Simulation summary

Formula  Space group  Case  Method  Remark  Result
α-alumina  No. 167  Os-for-Al substitution, net spin 3 μB at charge +2 and 2 μB at charge +1  DD-r2SCAN  -  configuration coordinate displacement ΔQ for the +2/+1 transition 0.98 amu^½ Å; maximum atomic displacement between charge states +2 and +1 0.09 Å
monoclinic hafnium oxide  No. 14  La-for-Hf substitution adjacent to H in an interstitial position, net spin 1 μB at charge +1 and 0 μB at charge 0, in a metastable form at charge 0  r2SCAN  one charge would lose its carrier to a band  configuration coordinate displacement ΔQ for the +1/0 transition 3.21 amu^½ Å; maximum atomic displacement between charge states +1 and 0 0.17 Å
alpha-quartz silica  No. 154  C-for-O substitution, net spin 1 μB at charge +1 and 2 μB at charge 0, in a metastable form at charge +1  DD-r2SCAN  one charge is never the lowest (negative U)  configuration coordinate displacement ΔQ for the +1/0 transition 2.11 amu^½ Å; maximum atomic displacement between charge states +1 and 0 0.21 Å
zinc-blende Si₀.₅Ge₀.₅  -  Se-for-Si substitution, an ordered alloy, net spin 0 μB at charge +2 and 1 μB at charge +1  HSE06  -  configuration coordinate displacement ΔQ for the +2/+1 transition 0.61 amu^½ Å; maximum atomic displacement between charge states +2 and +1 0.02 Å
4H-silicon carbide  No. 186  Mn-for-Si substitution, on the quasi-cubic site of Si, net spin 3 μB at charge 0 and 4 μB at charge -1  DD-r2SCAN  -  configuration coordinate displacement ΔQ for the 0/-1 transition 0.68 amu^½ Å; maximum atomic displacement between charge states 0 and -1 0.08 Å
InGaZnO₄ (IGZO)  No. 10  vanadium-for-Ga substitution, with its cations ordered, net spin 0 μB at charge +2 and 1 μB at charge +1  HSE06  -  configuration coordinate displacement ΔQ for the +2/+1 transition 2.52 amu^½ Å; maximum atomic displacement between charge states +2 and +1 0.14 Å
interstitial O near the a-HfO₂/a-In₃GaZn₂O₈ interface  -  5.9 Å into the amorphous HfO2 from interface 1, bonded to 2 Hf + 1 O at charge +2, bonded to 3 Hf at charge -2  HSE06  one site in one model; a metastable level; the glass itself may hold the carrier; includes a wider rearrangement of the stack; the defect moves or rebonds away from this site; not converged with the cell's size; this method missed its lab check; includes rebonding  configuration coordinate displacement ΔQ for the +2/+1 transition 16.8 amu^½ Å
monoclinic ZrO2  P21/c  Cr on Zr's site, net spin 2 μB at charge 0 and 3 μB at charge -1  HISS  -  configuration coordinate displacement ΔQ for the 0/-1 transition 2.13 amu^½ Å; maximum atomic displacement between charge states 0 and -1 0.16 Å